Computed values

At the rev-vdW-DF2 level, the reaction Ir(MeCp)(chd)* → Ir(MeCp)* + chd* on Ir(211) precovered with 7.7 O per nm² (1.82 nm² cell, chd: 1,3-cyclohexadiene) (remark: this method missed its lab check on clean surfaces' barriers; the barrier may be far too high, as the path may not begin at the reactant's lowest pose; DFT didn't follow the whole path; it binds differently on the clean surface; the clean surface's value is doubtful) shows a transition-state destabilisation relative to the clean surface, both energies referenced to the gas (positive = less stable) of 3.02 eV. According to HSE, a Ba–Sr defect pair (Ba<sub>Hf</sub>–Sr<sub>Hf</sub>) in monoclinic hafnia (in its lowest form at each charge) (remark: not checked against measurements) has a defect relaxation volume in charge state -2 at E<sub>F</sub> = E<sub>VBM</sub> of 28.8 Å³, a relaxation volume of the defect with charge -2, electron chemical potential at the CBM of 28.7 Å³, a slope of defect formation energy vs. (001) biaxial tensile strain, charge state -2, Fermi level at VBM of -602 meV/% and a strain derivative of the defect formation energy under uniaxial tension along [100], charge state -2, Fermi level at the VBM of -303 meV/%. According to r²SCAN-D4/SMD//B3LYP-D4, H<sub>3</sub>PO<sub>4</sub>-mediated Si–N bond cleavage in the Si(NH<sub>2</sub>)<sub>3</sub>-NH<sub>2</sub> cluster model of SiN_x in water (4 further explicit waters, etchant at 1 mol/L, associative path) (remark: this method missed its lab check; ωB97M-V's Si-N barriers are far below those from measured etch rates) has a free energy of activation ΔG<sub>act</sub> (25 °C, max. rise from reactants or any prior minimum) of 50.5 kJ mol⁻¹ and a lg(k/s⁻¹) per bond from Eyring theory at 25 °C and c(etchant) = 1 mol/L of 3.9. At the HSE06 ΔSCF level, a Zr atom (bonded to 7 O at 1.99 to 2.62 Å; 3.3 Å from the defect's centre; 1.5 Å into the orthorhombic Hf0.5Zr0.5O2 from the interface) at an O vacancy with added N (charge +5; 1.0 Å into the amorphous SiO2 from the interface) in a stack of o-Hf<sub>0.5</sub>Zr<sub>0.5</sub>O<sub>2</sub>(100) on a-SiO<sub>2</sub> (remark: atoms' shifts narrowly missed their lab check; one small model of the interface; the alloy is an ordered stand-in; includes a wider rearrangement of the stack; atoms move off their sites; the passivant doesn't stay bonded at the defect) shows a ΔE<sub>B</sub>(Zr 3d) relative to the same atom in the defect-free system of 1.20 eV. According to RPBE//rev-vdW-DF2, the breakup of surface-bound RhH(PF<sub>3</sub>)<sub>4</sub> into adsorbed RhH(PF<sub>3</sub>)<sub>3</sub> and PF<sub>3</sub> fragments on the (111) face of rhodium already carrying 5.7 NH per square nanometer (1.57 nm² cell) (remark: it binds differently on the clean surface; the clean surface's value is doubtful) has a transition-state destabilisation relative to the clean surface, both energies referenced to the gas (positive = less stable) of 0.70 eV. According to GGA-PBEsol, cubic rocksalt (B1) Al<sub>0.67</sub>Sc<sub>0.33</sub>N with zinc and titanium substituting 2.08% and 2.08% of the cations, respectively (stress-free, one quasi-random Al30Sc16TiZnN48 cell) (remark: the same calculation in r2SCAN+rVV10 missed its lab check) has a relative energy with respect to the wurtzite phase of 28.3 meV per formula unit. According to HSE06 on r²SCAN geometries, an O atom (bonded to 4 Zn; 3.05 Å from the defect) at interstitial H (charge +1; as a hydroxyl; nearest metals Zn at 2.3 Å, Zn at 2.5 Å, In at 2.6 Å, In at 2.9 Å and Zn at 2.9 Å) in amorphous In-Zn mixed oxide with a molar In-to-Zn ratio of 1:3 (remark: such values missed their lab check; a learned potential made the glass; includes a lasting rearrangement of the glass) has a ¹⁷O C_Q of 1.68 MHz. At the r²SCAN level, a Ga atom (bonded to 4 O; 3.73 Å from the defect) at an O vacancy holding one H (charge -1; as H on metal; the missing O was bonded to 3 In and 1 Zn; nearest metals Zn at 1.7 Å, In at 1.9 Å, In at 2.0 Å, In at 2.4 Å and Ga at 3.7 Å) in amorphous In-Ga-Zn oxide (In:Ga:Zn = 2:1:1) (remark: such values missed their lab check; a learned potential made the glass; it may ionize in a larger cell; metals trap two of the electrons, and in HSE06 such forms are almost never as stable as charge +1) shows a C_Q(⁷¹Ga) of -9.9 MHz and a quadrupolar asymmetry of 0.82. At the transition-state theory on rev-vdW-DF2 with r²SCAN+rVV10's prefactor level, an isolated Pt adatom on the clean, W-terminated WC(0001) surface (remark: the same calculation in r2SCAN+rVV10 missed its lab check on barriers) shows a hopping rate per path in the easiest direction at 25 °C of 28 s⁻¹, a hopping rate per path in the easiest direction at 100 °C of 4400 s⁻¹, a hopping rate per path in the easiest direction at 250 °C of 1.4e+06 s⁻¹ and a hopping rate per path in the easiest direction at 400 °C of 3.4e+07 s⁻¹. At the rev-vdW-DF2 level, the band of the bend of NH bonded to Al and Hf (mixed with the antisymmetric Al-N stretch of NH bonded to three Al; the lower in wavenumber of 2 such; one mode per cell) at the reacting site after the step N-H* + Hf(NEtMe)4 → N-Hf(NEtMe)3* + HNEtMe on NH<sub>2</sub>/H-terminated AlN(10-10) (one NH<sub>2</sub> on each surface Al, one H on each surface N) (0.9 nm² cell) (remark: not checked against measurements; the product may have lower forms) shows an I<sub>IR</sub> per cell (E ⊥ surface) of 3.1 km/mol. According to HSE06 ΔSCF on r²SCAN+rVV10 geometries, an O atom (in C3H8AlO2; bonded to H and Al; accepting an H bond from O) of the adsorbed product of the step O-AlMe(OiPr)* + H2O → O-Al(OH)(OiPr)* + CH4 (earlier: AlMe2(OiPr) monomer binds at O-H and loses Me as CH4) on hydroxylated hexagonal La2O3(0001), with 10.0 OH per nm² (coverage 0.83 per nm²) (remark: its lab check passed, but had no case like this; one of several forms of this termination; the surface is metastable, as it has a lower form; the substrate's O line converged slowly; the product may have lower forms; a little less sure, as it converged slowly) has an O 1s core-level shift with respect to the substrate line of 3.74 eV. According to LAK with a full core hole on r²SCAN geometries, an O atom (neighbours Ga at 1.86 Å (which has 5 O), Zn at 1.96 Å (5 O), Zn at 1.97 Å (4 O), Ga at 2.14 Å (5 O)) in amorphous Ga-Zn mixed oxide with a molar Ga-to-Zn ratio of 5:1 (defect-free, quenched sample 1, 1 eV broadening, energy scale calibrated to ZnO's measured peak) (remark: not checked against measurements; a learned potential made the glass) has an O K-edge absorption cross section at the 1st of 3 peaks of 1.16 Mb, a cross section at the 2nd of 3 maxima in the O K-edge NEXAFS of 0.86 Mb and an O K-edge absorption cross section at the 3rd of 3 peaks of 0.73 Mb. According to HSE06 on r²SCAN geometries, a Ga atom (bonded to 5 O; 3.03 Å from the defect) at interstitial H (charge +1; as a hydroxyl; nearest metals Ga at 2.4 Å, Ga at 2.5 Å, Ga at 2.8 Å, Ga at 3.0 Å and Ga at 3.1 Å) in amorphous Ga2O3 (remark: such values missed their lab check; a learned potential made the glass; includes a lasting rearrangement of the glass) has a C_Q(⁷¹Ga) of -19.1 MHz. At the r²SCAN + harmonic transition-state theory level, a threefold-coordinated As with a dangling bond (bonded to one Al, one Ga and one In) near the interface of Al<sub>2</sub>O<sub>3</sub> on As-terminated (001) In<sub>0.5</sub>Ga<sub>0.5</sub>As (1.1 Å into the In0.5Ga0.5As from interface 1, the upper As-terminated (001) face of In0.5Ga0.5As against Al2O3, total charge 0, reaction: As-H + H′2 → As-H′ + HH′) (remark: one path at one site in one model; an end point may not be fully relaxed; more than one step, with one saddle converged; only H's modes are counted; no tunnelling; not checked against measurements) shows a forward H/D kinetic isotope effect at 125 °C of 4.2 and a forward H/D kinetic isotope effect at 400 °C of 2.7. According to optB88-vdW//rev-vdW-DF2, dissociation of adsorbed Al(CH<sub>3</sub>)<sub>3</sub> into adsorbed Al(CH<sub>3</sub>)<sub>2</sub> and CH<sub>3</sub> on Al/Ni-terminated NiAl(110) with 1.2 1,4-diisopropyl-1,4-diazabutadiene (iPr-dad) per nm² already adsorbed (1.64 nm² cell, iPr-dad: 1,4-diisopropyl-1,4-diazabutadiene) (remark: this method puts whole depositions too far uphill) has a reaction energy at infinite separation of the adsorbed species of 0.04 eV. At the r²SCAN+rVV10 level, a bilayer of GaSe-type Ga2SSe (S-Ga-Ga-Se from the bottom) on GaS with its upper layer shifted 5/6 of the cell's long diagonal from AbbA AbbA stacking (sites lettered from the bottom, anions in capitals, strained to a common lattice, AbbA BccB is at 1/3) (remark: not checked against measurements) shows an energy difference ΔE from the AbbA BccB stacking order of 42.00 meV per unit cell, a vdW gap d<sub>vdW</sub> (atomic plane to atomic plane) of 3.548 angstrom and a dipole potential step (upper vacuum relative to lower vacuum) of 215.2 mV. At the HSE06-D3(BJ)//r²SCAN+rVV10 with a ωB97M-V cluster correction level, the etch step (*O)SiF3 + CF3(g) → *O• + SiF3(CF3)(g) (CF3• breaking the last Si-O back bond, from the Si side; once the site has reacted with 2 HF) on amorphous SiO<sub>2</sub> film surface carrying 4.1 fluorine atoms per nm² (at a site where one Si atom starts bonded to F at 1.56, F at 1.57, F at 1.57, O at 1.60 Å, 1.45 nm² cell) (remark: r2SCAN+rVV10 missed its lab check on barriers; a lower path may exist; one patch of a glass that a learned potential made; one site of one small amorphous model; semilocal DFT tends to lower or remove radicals' barriers; the surface is metastable, as it has a lower form) shows an activation energy from the adsorbed state of 3.42 eV and a saddle-point energy relative to the separated reactants of 3.28 eV. At the HSE06 ΔSCF on r²SCAN+rVV10 geometries level, an N atom (in C6H7N; bonded to 2 H and C, and to Zn of the surface; donating an H bond to S) of reacted aniline (bonded to the surface, from which H2S came loose) on zb-ZnS(110) with one H<sub>2</sub>S per outermost Zn, 1/3 dissociated into SH + H (coverage 0.82 per nm²) (remark: not checked against measurements; the surface is metastable, as it has a lower form; other products may be lower) shows a N 1s core-level shift (CLS) referenced to N bonded to 2 H and C in a free aniline molecule of -0.47 eV. According to r²SCAN molecular dynamics, the Mo PKA in molybdenum disulphide (MoS<sub>2</sub>) (2H polytype, bonded to 6 S, 150-atom cell at 0 K, at r2SCAN+rVV10's lattice, kicked along [-1 0.52 0.48 0.11], 36° from pointing at a bonded neighbour, on a line that passes 0.9 Å from the Mo atom 3.0 Å ahead, one trajectory after a recoil of 32.6 eV) has an excess potential energy over the defect-free crystal at t = 6.96 fs of 3.84 eV, an excess potential energy over the defect-free crystal at t = 9.97 fs of 7.04 eV, an excess potential energy over the defect-free crystal at t = 14.95 fs of 10.61 eV, an excess potential energy over the defect-free crystal at t = 20.73 fs of 12.20 eV, an excess potential energy over the defect-free crystal at t = 31.53 fs of 15.38 eV and an excess potential energy over the defect-free crystal at t = 46.99 fs of 18.12 eV. According to HSE, a S–F defect pair (S<sub>C</sub>–F<sub>i</sub>) in 4H-silicon carbide (4H polytype, charge 0, spin 1/2, on the hexagonal site of C, about Cs symmetry, nucleus: S with 4 Si at 2.16 to 2.25 Å and 1 F at 2.26 Å, part of the defect, 2.16 Å from the atom with the most spin) (remark: probably depends on the cell's size) has a ³³S quadrupolar coupling constant C<sub>Q</sub> of 5.50 MHz, a η<sub>EFG</sub> of 0.11, a spin-up minus spin-down electron count in the atom's Voronoi cell of 0.023 electrons, an atomic s spin population ρ<sub>s</sub> (PAW sphere) of 0.009 electrons, a site-projected net spin of p character (PAW sphere) of 0.006 electrons and an integrated d spin density inside the atomic PAW sphere of 0.002 electrons. According to r²SCAN, tetragonal (P42/nmc) ZrO2 with Ce on 12.5% of the cation sites (clamped to the polar phase's (111) plane at 0% biaxial strain, in its own lowest orientation, one quasi-random Zr28Ce4O64 cell) (remark: not checked against measurements) has a calculated band gap (counting any defect levels) of 2.56 eV. At the RPBE level, Ge at the Cu(111)‖3C-SiC(111) coincidence interface, SiC being Si-terminated (one solute atom per 0.72 nm², matched at 13:9 surface cells, rotated by 13.9°, SiC strained by -1.4% and -1.4%) (remark: not checked against measurements; an idealized interface, with no sites tried inside the SiC) shows a solute segregation energy to the lowest-energy site from a substitutional site in bulk Cu (negative if bound) of -0.38 eV. According to G0W0@ωB97X-D3(BJ)//ωB97X-D3(BJ), gaseous WCl5(NEtMe) (name: pentachloro(ethylmethylamido)tungsten) (remark: not checked against measurements) has a binding energy of occupied level 19 counted down from the HOMO, degenerate levels counted once of 20.5 eV, a binding energy of occupied level 20 counted down from the HOMO, degenerate levels counted once of 22.7 eV, a binding energy of occupied level 21 counted down from the HOMO, degenerate levels counted once of 24.3 eV, a binding energy of occupied level 22 counted down from the HOMO, degenerate levels counted once of 24.7 eV, a binding energy of occupied level 23 counted down from the HOMO, degenerate levels counted once of 24.7 eV and a binding energy of occupied level 24 counted down from the HOMO, degenerate levels counted once of 25.3 eV. At the r²SCAN level, a Ca–Y defect pair (Ca<sub>Al</sub>–Y<sub>Al</sub>) in alpha-aluminum oxide (in its lowest form at each charge) (remark: the supercell may bias an open shell's anisotropy; not checked against measurements) shows a minimum principal component of the elastic dipole tensor for q = 0 (positive = expansive) of 25.9 eV, a middle principal value of the elastic dipole tensor P<sub>ij</sub> at q = 0 (positive = expands the crystal) of 42.8 eV and a largest principal value of the elastic dipole tensor in charge state 0 (positive for lattice expansion) of 48.0 eV.